Relaxed structures from a DFT study of the reaction SiH3CH3* → SiH2CH3* + H* on Si-terminated tetragonal MoSi2(112) precovered with 5.6 I per nm²

They can include metastable forms and reference structures, such as a clean host or a free molecule. Learned potentials proposed many of the starting structures, and made any amorphous part.

A slab (I7Mo24Si60), relaxed in rev-vdW-DF2 with the first 48 atoms held:
91
Lattice="12.8556 0 0 -3.222 9.6417 0 0 0 27.5" pbc="T T F"
Si 3.178 3.18 6
Si 9.606 3.18 6
Si -0.039 6.394 6
Si 6.389 6.394 6
Si 3.172 9.608 6
Si 9.6 9.608 6
Si 5.609 2.397 6.673
Si 12.036 2.397 6.673
Si 2.392 5.611 6.673
Si 8.82 5.611 6.673
Si -0.825 8.825 6.673
Si 5.603 8.825 6.673
Mo 1.581 1.583 7.321
Mo 8.009 1.583 7.321
Mo 4.793 4.797 7.321
Mo 11.22 4.797 7.321
Mo 1.576 8.011 7.321
Mo 8.004 8.011 7.321
Si 3.982 0.769 7.968
Si 10.41 0.769 7.968
Si 0.765 3.983 7.968
Si 7.193 3.983 7.968
Si 3.977 7.197 7.968
Si 10.404 7.197 7.968
Si 3.196 3.199 8.641
Si 9.624 3.199 8.641
Si -0.02 6.413 8.641
Si 6.407 6.413 8.641
Si 3.191 9.627 8.641
Si 9.619 9.627 8.641
Mo 5.597 2.385 9.289
Mo 12.024 2.385 9.289
Mo 2.38 5.599 9.289
Mo 8.808 5.599 9.289
Mo -0.836 8.813 9.289
Mo 5.591 8.813 9.289
Si 1.57 1.571 9.937
Si 7.997 1.571 9.937
Si 4.781 4.785 9.937
Si 11.209 4.785 9.937
Si 1.564 7.999 9.937
Si 7.992 7.999 9.937
Si 4 0.787 10.609
Si 10.428 0.787 10.609
Si 0.784 4.001 10.609
Si 7.212 4.001 10.609
Si 3.995 7.215 10.609
Si 10.423 7.215 10.609
Mo 9.606 3.203 11.248
Mo 3.201 9.628 11.247
Mo 3.195 3.197 11.254
Mo -0.036 6.403 11.269
Mo 6.408 6.386 11.271
Mo 9.618 9.606 11.26
Si 5.612 2.403 11.87
Si 12.014 2.397 11.857
Si 2.412 5.604 11.855
Si 8.75 5.658 11.859
Si -0.828 8.828 11.86
Si 5.623 8.821 11.865
Si 8.039 1.606 12.614
Si -1.494 4.76 12.591
Si 1.609 1.57 12.748
Si 4.799 4.773 12.728
Si 1.588 8.004 12.733
Si 8.027 8.016 12.787
Mo 4.025 0.782 13.104
Mo 3.993 7.216 13.103
Mo 10.442 0.804 13.158
Mo 0.833 4.012 13.174
Mo -2.378 7.267 13.228
Mo 7.224 3.93 13.295
Si 6.311 6.582 13.844
Si 3.214 9.541 13.814
Si -3.198 9.607 13.84
Si 3.242 3.144 13.851
Si 0.049 6.375 13.855
Si 9.487 4.961 14.007
Si -0.651 2.335 14.313
Si -0.527 8.774 14.439
Si 5.758 2.145 14.489
Si 9.407 2.682 14.483
Si 2.588 5.555 14.473
Si 5.609 8.899 14.503
I 6.549 5.061 15.871
I 9.912 6.578 15.977
I -0.625 9.107 16.931
I 5.727 1.812 16.992
I 9.797 2.738 17.009
I 2.409 5.519 16.974
I 5.587 8.593 16.992
